Simulation summary

The band of the Si-O stretch of OH bonded to Si (mixed with the motion of the slab's own bonds; 2 modes per cell) at the reacting site after the step O-MoCl4* + H2O → O-MoCl3(OH)* + HCl (earlier: MoCl5 binds at O-H and loses Cl as HCl) on α-cristobalite SiO2(101) with a single-silanol density of 4.9 nm⁻² (cell covering 1.6 square nanometres) was studied in rev-vdW-DF2 (remark: not checked against measurements; the product may have lower forms), where its out-of-plane IR intensity per cell equals 35 km/mol.
The band of the umbrella of SiH3 bonded to Si (one mode per cell) at the reacting site after the step SiH4(g) → SiH3* + H* (at two neighbouring top atoms (bare Si and bare Si)) on otherwise H-saturated Si(111) surface (cell covering 1.2 square nanometres) was studied in PBEsol (remark: not checked against measurements; the product may have lower forms), where its out-of-plane IR intensity per cell equals 91 km/mol.